Calculated properties

NaInSn₂ [P2₁2₁2₁], temperature: 300, carriers: holes, doping: 19 | phonons at Γ and the response to a field (r²SCAN+rVV10) | static permittivity entered in the AMSET transport calculation 26.4 | polar phonon effective energy ħω_eff 11 meV